In2Ga2Al2AsSb5 (P1)
functional: SCAN
remark: doubtful: it includes the strain energy of another functional's geometry
energy of mixing ΔE_mix (reference states: Ga4Al2AsSb5 and In4Al2AsSb5, both in space group C2): 8.910 meV/atom